Simulation summary

At the ωB97M-V/SMD//B3LYP-D4 level, hydrolytic cleavage of the molybdenum–oxygen bond of the MoO3 model compound MoO2(OH)-OMoO2OH by H3O⁺ in aqueous acid (hydrolytic pathway, 1 M etchant, 4 added explicit waters) (remark: this method missed its lab check; includes the metal's uptake of water; the metal may hold too few waters; forms with a further bridge, which can be much lower, were left out) shows an electronic energy of the pre-reaction complex with respect to the separated reactants of -73.2 kJ mol⁻¹, an electronic activation energy ΔE‡ for breaking the Mo–O bond, referenced to infinitely separated reactants of -36.2 kJ mol⁻¹ and an electronic energy of the post-reactive complex measured from the reactants at infinite separation of -53.5 kJ mol⁻¹.

At the PBEsol + harmonic transition-state theory on rescaled r2SCAN geometries and vibrations level, Cl migration by the interstitial mechanism in Ni2Al3 (P-3m1) (in the slowest direction, along [001]) (remark: not checked against measurements; the lowest interstitial has a host atom off its site, which may take a high barrier to reach; in the undisturbed crystal it would dissolve less, bind to vacancies much more strongly and perhaps move faster; the barrier for three-dimensional diffusion is at rougher settings; one hop wasn't confirmed by a DFT saddle, so a barrier may be higher; reaching this path from the most stable site may cost more) shows a common logarithm of the diffusion constant in m² s⁻¹ at 100 °C of -47.5, a common logarithm of the diffusion constant in m² s⁻¹ at 400 °C of -29.0, a common logarithm of the diffusion constant in m² s⁻¹ at 800 °C of -20.4, a diffusion activation energy Q (from the slope of the Arrhenius plot at 400 °C) of 3.07 eV and a log10 of the diffusion pre-exponential factor D0 (m²/s) at 400 °C of -6.0.

At the r2SCAN on HSE06 geometries level, Rh on In's site in bixbyite In2O3 (Ia-3) (charge +1, spin 1/2, on the In site with 6 O at a mean 2.18 Å, about Ci symmetry, nucleus: O with 4 In at 2.11 to 2.24 Å, 4.06 Å from the atom with the most spin, mean of 2 alike) (remark: in a test radical the isotropic part was over 25% off the all-electron value) shows a ¹⁷O isotropic hyperfine coupling constant of -5.32 MHz and an axial component of the ¹⁷O hyperfine tensor, (A∥ − A_iso)/2 of -3.12 MHz.

At the r2SCAN level, Er on Ge's site in alpha-quartz GeO2 (P3121) (remark: this charge state isn't settled) shows a nearest-neighbour Er–O distance, charge state +3 of 2.01 Å, an off-center distance of the Er dopant, charge state +3 of 2.24 Å, a nearest-neighbour Er–O distance, charge state +2 of 2.03 Å, an off-center distance of the Er dopant, charge state +2 of 1.92 Å, a nearest-neighbour Er–O distance, charge state 0 of 2.04 Å and an off-center distance of the Er dopant, charge state 0 of 0.44 Å.

According to PBEsol on HSE06 geometries, substitutional carbon on the oxygen site adjacent to substitutional germanium on the aluminum site (C(O)–Ge(Al)) in α-Al2O3 (R-3c) (charge 0, spin 1/2, about C1 symmetry, nucleus: Al with 5 O at 1.86 to 2.05 Å and 1 C at 2.03 Å, 2.03 Å from the atom with the most spin) has a ²⁷Al nuclear quadrupole coupling constant (NQCC) of -6.40 MHz and a net unpaired spin inside the atomic Voronoi polyhedron of 0.040 electrons.

According to ωB97M-V/SMD//B3LYP-D4, SiF3-SiH3 + OH⁻ + N(CH3)4⁺ (aqueous Si–Si cleavage, Si cluster model) (3 extra explicit H2O, [preassociated etchant] = 1 M, associative mechanism) (remark: this method missed its lab check) has a ΔG‡ component at 25 °C from the electronic energy in vacuum of 76.9 kJ mol⁻¹, a continuum solvation term of the activation Gibbs energy ΔG‡ at 25 °C of 5.3 kJ mol⁻¹, a ZPE correction to the activation free energy at 25 °C of -7.5 kJ mol⁻¹, a thermal enthalpy term ΔH‡_therm of the Gibbs energy of activation at 25 °C of -0.9 kJ mol⁻¹ and a −TΔS contribution to ΔG‡ at 25 °C of 1.8 kJ mol⁻¹.

At the LAK on r2SCAN geometries level, an O atom (bonded to 2 In and 1 Zn; 3.31 Å from the defect) at an O vacancy (charge 0; the missing O was bonded to 2 In and 1 Ga; nearest metals In at 1.4 Å, Ga at 1.8 Å, In at 2.9 Å, In at 3.3 Å and Zn at 3.5 Å) in amorphous multicomponent oxide with In, Ga and Zn cations in a mole ratio of 3:1:1 (remark: such values missed their lab check; a learned potential made the glass; includes a lasting rearrangement of the glass) shows a C_Q(¹⁷O) of 4.17 MHz.

According to rev-vdW-DF2, Mo(C6H6)(CO)3 on C6H6-precovered Mo(110) (1.7 C6H6/nm²) (slab cell with a surface area of 1.75 nm²) has a q_Bader(ads) of -2.99 e, a Δφ on adsorption of -0.35 eV and an upper end of the adsorbate's harmonic vibrational spectrum of 3114 cm⁻¹.